Q: What does hybrid DFT (HSE06) give for Ba2Ag2Se3 (space group P-1)?
A: The calculated widest gap near the Fermi level is 2.018 eV and the calculated gap between filled and empty levels is 2.018 eV.

Q: What does HISS give for the RhSrKH6 (110) surface (space group No. 216) (10.8 Å slab)?
A: The electron affinity is 1.56 eV.

Task: estimate the vdW-DF3-opt1 result for Ba2MgS2I2 (space group I4/mmm).
Answer: mean electron effective mass 0.49 m_e

Task: estimate the DFT-PBEsol result for vanadium incorporated on the Sn sublattice in SnAu5 (space group No. 155) (site fraction 1/4).
Answer: density of states within about 0.4 eV of the Fermi level 0.422 states/eV per atom, spin polarisation near the Fermi level 24.31 %, net spin moment of the cell 2.188 μB and largest spin moment on one atom 2.067 μB

Task: estimate the DFT (r2SCAN) result for Ni3RhGe4 (space group No. 6).
Answer: density of states within about 0.4 eV of the Fermi level 0.308 states/eV per atom

Task: estimate the DFT (r2SCAN) result for the IrNb (101) surface (space group No. 123) (6.9 Å slab).
Answer: calculated band gap 0.00 eV
Experimentally, bulk IrNb (phase not stated) has a band gap of 0 eV (a metal, no gap).

Task: estimate the hybrid DFT (HSE06) result for Y4SbP2Bi (space group No. 123).
Answer: calculated band gap 0.00 eV

Task: estimate the N12-SX result for the ordered Ge0.4Si0.6 (001) surface (space group No. 15) (H-terminated 9.3 Å slab).
Answer: calculated smallest direct gap 2.639 eV

Q: What does r2SCAN-L give for Mo7TaN8 (space group No. 8)?
A: The density of states within about 0.4 eV of the Fermi level is 0.422 states/eV per atom.

Q: What does MACE-MPA-0 (machine-learned potential) give for AlPtMnTi (space group No. 216)?
A: The bulk modulus is 154 GPa.

Task: estimate the PET-OMat-S (machine-learned potential) result for the (101) surface of WMoPd4 (space group P4/mmm) (10.6 Å film).
Answer: surface energy 2.00 J/m2

Task: estimate the DFT (r2SCAN) result for Sc6As2SeS3 (space group C2).
Answer: volume 19.1 Å³/atom